{"compound": "LaGaV2O8 (lanthanum gallium vanadium oxide)", "space_group": "#164", "method": "r2SCAN shifted to the HSE06 gap", "threshold energy for direct absorption of 1 per micrometer [eV]": 5.14, "calculated absorption onset energy minus bandgap [eV]": 0.25, "threshold energy for direct absorption of 10 per micrometer [eV]": 5.22, "direct optical absorption coefficient α at λ = 589 nm [per μm]": 0.00, "photovoltaic efficiency limit of a 0.5 μm film from direct optical transitions [%]": 0.0}
{"compound": "CaZrO3 (calcium zirconium oxide)", "space_group": "#148", "method": "r2SCAN+SOC", "VB spin splitting [meV]": 0.00, "linear spin-splitting coefficient for holes [eV Å]": 0.00, "SOC-induced conduction-band spin splitting [meV]": 0.00, "conduction-band spin-splitting coefficient α [eV Å]": 0.00}
{"compound": "Ba2Mn2P2N", "space_group": "#12", "method": "r2SCAN meta-GGA", "maximum integrated spin magnetization within an atomic sphere [Bohr magnetons]": 2.99}
{"compound": "RbSrHgCl5 (rubidium strontium mercury chloride)", "space_group": "#15", "method": "r2SCAN+rVV10", "average Bader volume of Rb [Å³]": 29.3, "average Bader volume of Sr [Å³]": 18.9, "average Bader volume of Hg [Å³]": 25.4, "average Bader volume of Cl [Å³]": 36.6}
{"compound": "CaAuGaAl intermetallic", "space_group": "#38", "method": "r2SCAN meta-GGA", "450 nm reflectance [%]": 58, "550 nm reflectance [%]": 56, "633 nm reflectance [%]": 56, "650 nm reflectance [%]": 55}
{"compound": "Cr2Pu3N6", "space_group": "I4/mmm", "method": "r2SCAN meta-GGA", "average Bader volume of Cr [Å³]": 7.9, "average Bader volume of Pu [Å³]": 16.5, "average Bader volume of N [Å³]": 11.5}
{"compound": "Ti3Nb3Au", "space_group": "P-1", "method": "r2SCAN meta-GGA", "product of resistivity and electron mean free path along the least favourable axis [×10⁻¹⁶ Ω m²]": 22.5, "spin polarization P of the electric current [%]": 0.0}
{"compound": "SrPdSn2 intermetallic", "space_group": "#63", "method": "r2SCAN meta-GGA", "remark": "metallic, and in good metals electrons carry most of the heat", "Pugh ratio (K/G)": 2.39, "longitudinal wave speed cL [km s⁻¹]": 3.76, "speed of sound (transverse waves) [km s⁻¹]": 1.95, "Debye-averaged speed of sound [km s⁻¹]": 2.18, "θ_Debye [K]": 218, "lower limit of lattice thermal conductivity [W/m-K]": 0.48}
{"compound": "LiLaPdGe2 (lithium lanthanum palladium germanide)", "space_group": "#119", "method": "r2SCAN meta-GGA", "product of resistivity and electron mean free path along the least favourable axis [×10⁻¹⁶ Ω m²]": 17.6}
{"compound": "Y3CuGa2Al3 intermetallic", "space_group": "#189", "method": "r2SCAN meta-GGA", "number of electrons in occupied 4d states per Y atom": 2.2, "DOS-weighted average of E − EF over occupied Y 4d states [eV]": -2.27, "number of electrons in occupied 3d states per Cu atom": 9.7, "DOS-weighted average of E − EF over occupied Cu 3d states [eV]": -3.82, "number of electrons in occupied 4s states per Ga atom": 1.1, "DOS-weighted average of E − EF over occupied Ga 4s states [eV]": -6.74}
{"compound": "Ca4RhIn", "space_group": "C2/c", "method": "r2SCAN meta-GGA", "450 nm reflectance [%]": 47, "550 nm reflectance [%]": 55, "633 nm reflectance [%]": 61, "650 nm reflectance [%]": 62}
{"compound": "CsRbTl2Br8 (cesium rubidium thallium bromide)", "space_group": "#82", "method": "r2SCAN+SOC", "VB spin splitting [meV]": 0.00, "SOC-induced conduction-band spin splitting [meV]": 0.00}